DFT results

Formula & Symmetry & System & Functional & Calculated electronic band gap [eV] & measured \\
\hline
monoclinic Y$_{6}$AlGaSe$_{4}$ & C2/m & - & HSE06 hybrid DFT & 0.00 & - \\
Mg4Zn2In & R-3m & on the lattice of Mg4Au2In & DFT-LDA & 0.00 & - \\
MgZnO2 & R-3m & +3.6% shear strain between [0001] and [11-20] & HSE06 hybrid DFT & 4.41 & Mg0.5Zn0.5O (alloy): band gap 4.5 eV (film, metastable solid solution) \\
tetragonal ScPt$_{3}$Al$_{2}$ & P4/mmm & lattice parameters set to ScIr$_{3}$Al$_{2}$ values & DFT-LDA & 0.00 & - \\
monoclinic AgIn$_{2}$S$_{3}$I & Cm & - & DD-r2SCANH & 2.30 & - \\
orthorhombic Li$_{4}$CuNBrCl & Imm2 & (010) plane strained biaxially by -0.5% & DSH & 3.82 & - \\
ZnSiN2 & I-42d & -2% biaxial strain in the (110) plane & HISS & 5.22 & - \\
tetragonal Cs$_{2}$TlVSe$_{4}$ & I-42m & under 1 GPa & evGW0@PBEsol & 3.33 & - \\
monoclinic MgCdHgS$_{3}$ & Cm & - & M06-2X & 4.38 & - \\
Y2ZrAl6 & P6/mmm & - & HSE06 hybrid DFT & 0.00 & - \\
cubic HfIn$_{6}$ & Fm-3m & - & rMS-RPBEl & 0.00 & - \\
LaRu2GeP & I4mm & +2% biaxial strain in the (001) plane, other dimensions held & PBEsol+DMFT & 0.00 & - \\
monoclinic WInO$_{4}$ & P2$_{1}$/c & -2.4% [100] uniaxial strain & r2SCAN-L & 0.00 & - \\
rhombohedral CaTiO$_{3}$ (calcium titanium oxide) & R-3 & - & PBE0+SOC & 6.19 & CaTiO3 (orthorhombic, Pnma): band gap 3.6 eV \\
MnP-type platinum silicide & - & (100) plane strained biaxially by +1.5% & optB86b-vdW & 0.00 & unstrained PtSi (B31, Pnma): band gap 0 eV (a metal, no gap) \\
monoclinic CsK$_{4}$H$_{5}$ & C2/m & (001) plane strained biaxially by -1.5% & TASK & 5.37 & - \\